tetragonal Ag₄SiO₄(110)/ε-ZnO₂H₂(001) junction / r2SCAN+rVV10 / work of separation (WoS): 1.06 J m⁻² / minimum distance across the interface d_min: 2.00 Å / interface dipole (ID): -1.10 eV
tetragonal BaTiO₃(110)/cubic MgAl₂O₄(110) junction / r2SCAN+rVV10 / work of separation (WoS): 2.70 J m⁻² / minimum distance across the interface d_min: 1.83 Å / interface dipole (ID): -0.57 eV
InAs0.5625P0.4375/Al0.6875Ga0.3125As0.375Sb0.625 on GaSb(001) / HSE06 + spin-orbit coupling / conduction-band offset (Al₀.₆₈₇₅Ga₀.₃₁₂₅As₀.₃₇₅Sb₀.₆₂₅ minus InAs₀.₅₆₂₅P₀.₄₃₇₅): 0.959 eV / valence-band offset (InAs₀.₅₆₂₅P₀.₄₃₇₅ minus Al₀.₆₈₇₅Ga₀.₃₁₂₅As₀.₃₇₅Sb₀.₆₂₅): -0.320 eV / computed band gap E_g of InAs₀.₅₆₂₅P₀.₄₃₇₅: 0.565 eV / computed band gap E_g of Al₀.₆₈₇₅Ga₀.₃₁₂₅As₀.₃₇₅Sb₀.₆₂₅: 1.203 eV
cubic LuS(100)/hexagonal Mo₂GaC(0001) junction / r2SCAN+rVV10 / work of separation (WoS): 2.57 J m⁻² / minimum distance across the interface d_min: 2.88 Å / work function difference (LuS minus Mo₂GaC): -2.09 eV
antimonene on BiOBr / HSE06 with r2SCAN's spin-orbit shift (remark: unreliable, as it has next to no gap) / computed band gap E_g of BiOBr: 3.083 eV / computed band gap E_g of antimonene: 1.466 eV
hexagonal SrIn₂P₂(0001)/SiO₂(110) [I-42d] / r2SCAN+rVV10 with HSE06 band edges / valence-band offset (SrIn₂P₂ minus SiO₂): 4.21 eV / conduction-band offset (SrIn₂P₂ minus SiO₂): -2.62 eV
P42/mnm IrO2(110) on I4/mmm Ba2SnO4(001) / r2SCAN+rVV10 with HSE06 band edges (remark: this method failed a lab check: a barrier's change between two metals on one substrate) / electron injection barrier: 1.93 eV / hole injection barrier: 2.49 eV
hexagonal In₂Se₃(10-10)/monoclinic MgMoO₄(010) junction / r2SCAN+rVV10 / work of separation (WoS): 0.26 J m⁻² / minimum distance across the interface d_min: 2.24 Å / interface dipole (ID): 0.68 eV
fluorite CaF₂(110)/monoclinic SrBi₂O₄(100) / r2SCAN+rVV10 with HSE06 band edges / valence-band offset (CaF₂ minus SrBi₂O₄): -3.14 eV / conduction-band offset (CaF₂ minus SrBi₂O₄): 2.82 eV
junction between BaZr₀.₇₅Sn₀.₂₅O₃ and LaInO₃ on BaZr₀.₇₅Sn₀.₂₅O₃(001) / a dielectric-dependent hybrid + spin-orbit coupling / valence-band offset (BaZr₀.₇₅Sn₀.₂₅O₃ minus LaInO₃): -0.361 eV / computed band gap E_g of BaZr₀.₇₅Sn₀.₂₅O₃: 5.434 eV / computed band gap E_g of LaInO₃: 4.679 eV
Sc(0001) bonded to BeO(10−10) / r2SCAN+rVV10 with HSE06 band edges / electron injection barrier: 4.23 eV
WS2 on MoTe2 / r2SCAN+rVV10 / interlayer binding energy per unit area: 17.43 meV/Å^2 / d_int: 3.658 Å / interfacial dipole shift: 0.056 eV
monolayer SnO on Ru(10-10) / r2SCAN+rVV10 (remark: the sheet didn't stay whole) / work of adhesion W_adh for rigid separation: 2.406 J m⁻² / interlayer spacing at the contact: 2.123 Å / WF of the contact: 4.842 eV / shift of the vacuum level caused by the 2D overlayer: -0.399 eV
junction between PbHfO₃ and La₀.₅Bi₀.₅In₀.₅Lu₀.₅O₃ on La₀.₅Bi₀.₅In₀.₅Lu₀.₅O₃(001) / a dielectric-dependent hybrid + spin-orbit coupling / valence-band offset (PbHfO₃ minus La₀.₅Bi₀.₅In₀.₅Lu₀.₅O₃): 0.091 eV / computed band gap E_g of PbHfO₃: 3.246 eV / computed band gap E_g of La₀.₅Bi₀.₅In₀.₅Lu₀.₅O₃: 4.115 eV
Ta2Ni on InGaP2(110) / DFT-r2SCAN / γ_int: 0.48 J m⁻²
NiSi₂/F-terminated diamond(111) / DFT-r2SCAN / γ_int: -4.60 J m⁻²
tetragonal ZnSnAs₂(101)/tetragonal CdGeAs₂(101), coincidence cell 2 / r2SCAN+rVV10 with dielectric-dependent hybrid r2SCAN band edges (remark: not checked against measurements) / valence-band offset (ZnSnAs₂ minus CdGeAs₂): 0.05 eV / conduction-band offset (ZnSnAs₂ minus CdGeAs₂): 0.22 eV
tetragonal Mo₂B(101)/cubic YPo(100) junction / r2SCAN+rVV10 / work of separation (WoS): 2.52 J m⁻² / minimum distance across the interface d_min: 2.54 Å / work function difference (Mo₂B minus YPo): 0.71 eV
Hf₀.₉La₀.₁O₁.₆₇N₀.₁₉ on a GaN substrate / r2SCAN with hybrid band edges (remark: a learned potential made the glass) / valence-band offset ΔE_v (barrier for holes): 0.39 eV
tetragonal KGa₃(112)/rock-salt MgO(100) junction / r2SCAN+rVV10 / work of separation (WoS): 0.37 J m⁻² / minimum distance across the interface d_min: 2.21 Å / interface dipole (ID): 0.36 eV
hexagonal CdS(10-10)/antifluorite Mg₂Si(110) / r2SCAN+rVV10 with HSE06 band edges / valence-band offset (CdS minus Mg₂Si): -1.53 eV / conduction-band offset (CdS minus Mg₂Si): 0.12 eV
In3Mo on amorphous Al2O3 / DFT-r2SCAN (remark: a learned potential made the glass) / work function of the metal surface exposed by separating the interface: 4.025 eV / work of adhesion W_ad for rigid separation: 0.473 J m⁻²
orthorhombic ZrPtGe(001) on top of enargite-type Cu₃PSe₄(010) / r2SCAN+rVV10 with HSE06 band edges (remark: this method failed a lab check: a barrier's change between two metals on one substrate) / electron injection barrier: 0.49 eV / hole injection barrier: 0.58 eV
P42/mnm CrO2(110) on Pn-3m SiC2N4(100) / r2SCAN+rVV10 with HSE06 band edges (remark: this method failed a lab check: a barrier's change between two metals on one substrate) / electron injection barrier: 4.77 eV / hole injection barrier: 0.80 eV
orthorhombic PtGe(011)/orthorhombic PdSi(011) junction / r2SCAN+rVV10 / work of separation (WoS): 2.74 J m⁻² / minimum distance across the interface d_min: 2.46 Å / work function difference (PtGe minus PdSi): 0.05 eV
Al in place of Si at the interface of NiSi(101) on Si(111), 1.95×10¹⁴ per cm² / DFT-HSE06 (remark: an idealized interface; the same calculation in r2SCAN failed its lab check) / energy of the substitutional solute deep inside the Si region, relative to the primary interface site: 1.72 eV / dopant energy on the Si lattice site in the third Si atomic layer from the interface, relative to the primary interface site: 1.39 eV / energy difference ΔE for Si-site substitution in the first NiSi atomic layer, measured from the main interface site: 0.14 eV / energy difference (Si site in the 3rd atomic plane of NiSi minus main interface site): 0.00 eV / site energy when replacing silicon in the interior of NiSi, with the main interface site taken as zero: 0.29 eV
F-43m InP(100) on I-42d ZnSnAs2(100), fit 2 / r2SCAN+rVV10 / closest atomic contact across the interface: 2.34 Å
I4/mcm BaTe2(101) on Fm-3m Cs2SnCl6(100) / r2SCAN+rVV10 / work of separation (WoS): 0.20 J m⁻² / minimum distance across the interface d_min: 3.07 Å / interface dipole (ID): 1.23 eV
amorphous La0.7Ca0.3O1.35 on 4H-SiC / r2SCAN with hybrid band edges (remark: a learned potential made the glass; this method failed a lab check: barrier for electrons) / conduction-band offset ΔE_c (La₀.₇Ca₀.₃O₁.₃₅ relative to 4H-SiC): -0.175 eV
PdAs₂/α-Ga₂O₃(0001) / DFT-r2SCAN / γ_int: 1.90 J m⁻²
Ca3Ru on amorphous SiO2 / DFT-r2SCAN (remark: a learned potential made the glass) / effective work function: 3.017 eV / work function of the metal surface exposed by separating the interface: 2.666 eV
Hf₀.₅Si₀.₅O₁.₄₅N₀.₃₆ on a Si substrate / DFT-r2SCAN (remark: a learned potential made the glass; this method failed its lab check) / ρ (insulator): 5.659 g cm⁻³ / optical dielectric constant of the insulator: 3.457